Computed values

Q: What does the mean of r2SCAN and BEEF-vdW give for O2 on the osmium (0001) surface at an oxygen coverage of 3/8 monolayer (oxygen placed next to the pair) (remark: may be unconverged)?
A: The work function prior to adsorption of O2 is 5.70 eV.

Task: estimate the the mean of r2SCAN and BEEF-vdW result for O2 on Ru(1 ML)/Pt(111) with 1/4 ML O* (remark: may be unconverged).
Answer: work function prior to adsorption of O2 5.41 eV

Q: What does BEEF-vdW (Quantum ESPRESSO) give for O2 on Os(1 ML)/Ru(0001) with 3/4 ML O* (remark: may be unconverged)?
A: The work function prior to adsorption of O2 is 6.39 eV.

Task: estimate the BEEF-vdW (Quantum ESPRESSO) result for O2/Ir(111) (clean surface) (remark: may be unconverged).
Answer: work function prior to adsorption of O2 5.64 eV